Cu_Ti in Ti2Ag in I4/mmm (1 in every 18 substituted) was studied in GGA-PBEsol, where its energy of substitution equals 0.62 eV.
Se substituting for Te (site 3 of 7) in CdHg4Zn2Te7 in Imm2 (1 in 14) was studied in r2SCAN+D3(BJ)-ATM, where its energy of substitution equals -0.26 eV.
Ti substituting for V (next to 8 Pd and 4 V) in V3Pd5 in Cmmm (1 in 12) was studied in r2SCAN+D3(BJ)-ATM, where its energy of substitution equals -0.54 eV.
Sr substituting for Mg in Mg2GeO4 in Fd-3m (1 in 8) was studied in MACE-MPA-0 (machine-learned potential), where its energy of substitution equals 1.89 eV.
Within SevenNet-l3i5 (machine-learned potential), Al substituting for Pt in Pt2In3 in P-3m1 (1 in 12) is found to have an energy of substitution of 1.19 eV.
Ag_Au (site 2 of 2) in Au3O4 in P21/c (1 in every 12 substituted) was studied in HSE (remark: doubtful: it includes the strain energy of another functional's geometry), where its energy of substitution equals -1.15 eV.
Within r2SCAN+SOC, C_N in Ba2PdCuN in P4/mmm (1 in every 6 substituted) is found to have an energy of substitution of 2.13 eV.
Fe_Sn in Ti5Sn3 in P63/mcm (1 in every 12 substituted) was studied in r²SCAN, where its energy of substitution equals 1.66 eV.